Within DFT-r2SCAN, a freestanding sheet of Mn2GeI6 [#162] (1-layer) (remark: not the ground state) is found to have an electron affinity χ of 3.5 eV.
A freestanding sheet of ordered InTe0.5Se0.5 was studied in TM (remark: doubtful), where its electron affinity χ equals 4.4 eV.
A sheet of Zr3S2Se3Te [Cm] (1 layer) was studied in DFT-r2SCAN, where its electron affinity χ equals 5.1 eV.
Within DFT-PBEsol, a (11-20)-oriented surface of Eu2H3Br [#164] (7.9 Å thin film) is found to have an electron affinity χ of 1.9 eV.
A (010)-oriented surface of YAlN2 [#33] (10.5 Å thin film) was studied in mBEEF, where its electron affinity χ equals 1.8 eV.
A (110)-oriented surface of ordered Mg0.2Cd0.8O [#139] (6.9 Å thin film) was studied in HISS (remark: doubtful: this k-mesh is coarse for a metal), where its electron affinity χ equals 3.6 eV.
Within SOGGA, a (101)-oriented surface of AlSb [#136] (11.3 Å thin film) is found to have an electron affinity χ of 4.1 eV. When AlSb (zincblende, F-43m) is measured, the electron affinity is 3.65 eV.
Within DFT-HSE06, a (100)-oriented surface of ordered Cd0.2Hg0.8Se0.4Te0.6 [#119] (6.8 Å thin film) is found to have an electron affinity χ of 4.3 eV.
A (100)-oriented surface of ordered Mg0.4Cd0.6Te [#5] (15.3 Å thin film) was studied in HSE03, where its electron affinity χ equals 4.1 eV.
A freestanding sheet of ordered In0.5Ga0.5S0.5Te0.5 was studied in DFT-PBEsol (remark: doubtful), where its electron affinity χ equals 5.0 eV.
Within TASK, a (100)-oriented slab of K2CdSiTe4 (about 13 Å thick, orientation given in the ordered crystal's axes, with selenium in place of the outermost tellurium) is found to have an electron affinity χ of 2.9 eV.
A (11-20)-oriented surface of Cd2In2O5 [#160] (5.3 Å thin film) was studied in DFT-PBEsol, where its electron affinity χ equals 4.9 eV.